We ran r2SCAN molecular dynamics on one impact of a neutral 15 eV He atom on bare W(100) slab (0° off-normal, 0 K slab, initial line of flight 1.86 and 1.99 Å from two W atoms of the top layer, depth z positive into the slab from the outermost host atom) (remark: one trajectory, not a mean) and found that its distance between the projectile and the closest atom at time 58.9 fs is 3.69 Å.
When one impact of a neutral 14.3 eV Xe atom on bare Pt(111) slab (45° off normal, 0 K slab, initial line of flight 1.08 and 1.87 Å from two Pt atoms of the top layer, depth z positive into the slab from the outermost host atom) is calculated with r2SCAN molecular dynamics (remark: one trajectory, not a mean), the distance between the projectile and the closest atom at time 90.7 fs is 2.02 Å, the distance between the projectile and the closest atom at time 94.8 fs is 2.02 Å, the distance between the projectile and the closest atom at time 133.6 fs is 2.61 Å, the distance between the projectile and the closest atom at time 173.5 fs is 3.00 Å, the distance between the projectile and the closest atom at time 232.6 fs is 4.14 Å and the distance between the projectile and the closest atom at time 272.2 fs is 4.66 Å.